{"compound": "β-Ge₃N₄", "space_group": "P6₃/m", "system": "biaxial ε∥ = -1%, (101̄0) plane", "method": "PBEsol", "εs": 10, "experimental value": "Ge3N4 (amorphous): static permittivity 8 (film, vapor deposited, average over growth temperatures)"}
{"compound": "BaPbF₆", "space_group": "R3̄", "system": "shear strain of +2.25% between the [11̄00] and [0001] directions", "method": "r2SCAN", "εs": 10}
{"compound": "KNaGe₂H₆", "space_group": "Pm", "method": "PBEsol", "εs": 11}
{"compound": "RbKPtC₂", "space_group": "P3m1", "method": "PBEsol", "remark": "doubtful", "εs": 13}
{"compound": "AgAuCuVTe₄", "space_group": "P222", "method": "PBEsol", "remark": "doubtful", "εs": 13}
{"compound": "Rb₂SrCd₂O₄", "space_group": "C2/m", "system": "constrained to the Rb₂BaCd₂O₄ lattice", "method": "PBEsol", "εs": 12}
{"compound": "NaYAs2O7", "space_group": "C2", "system": "-2% uniaxial strain along [100]", "method": "PBEsol", "εs": 11}
{"compound": "Cs₂SrCdCl₆", "space_group": "Fm3̄m", "method": "r2SCAN+D3(BJ)", "εs": 10}